Computed values

Within PET-OMAD-S (machine-learned potential), a neutral aluminum vacancy defect (next to 9 Al and 2 Ni) in Al12NiRu (space group Amm2) (28 atoms per supercell, pure elements as reference) is found to have a formation energy E_f of 0.42 eV. A neutral lanthanum vacancy defect (next to 6 La and 8 Mg) in ScLa3Mg4 (space group P4/mmm) (32 atoms per supercell, pure elements as reference) was studied in AM05 (remark: doubtful: it includes the strain energy of another functional's geometry), where its formation energy E_f equals 1.83 eV. A neutral cadmium antisite on the tellurium site (next to 2 Cd and 4 Pb) in CdPbSTe (space group Pmm2) (32 atoms per supercell, pure elements as reference) was studied in MS1 (remark: doubtful: it includes the strain energy of another functional's geometry), where its formation energy E_f equals 1.21 eV. Within PET-MAD-S 1.6 (machine-learned potential), neutral neon at an interstitial site in Y3Si4 (space group Cmcm) (28-atom supercell, Si-rich conditions) is found to have a formation energy E_f of 3.06 eV. Within SG4, a neutral gallium vacancy defect (next to 6 Ga) in Ga5Zn3 (space group R-3m) (32-atom supercell, Ga-rich conditions) (remark: doubtful: it includes the strain energy of another functional's geometry) is found to have a formation energy E_f of 0.29 eV. Within r2SCAN+SOC, a neutral rhodium vacancy defect (11-fold site) in AlGa2Rh4Y (space group R-3m) (32 atoms per supercell, pure elements as reference) is found to have a formation energy E_f of 1.01 eV. A neutral zinc vacancy defect in ZnCu2I4 (space group P-42m) (28 atoms per supercell, pure elements as reference) was studied in SevenNet-l3i5+D3(BJ) (machine-learned potential), where its formation energy E_f equals 1.49 eV. A neutral tantalum antisite on the hafnium site in TaHfSe4 (space group P-3m1) (36 atoms per supercell, pure elements as reference) was studied in rev-vdW-DF2, where its formation energy E_f equals 1.69 eV.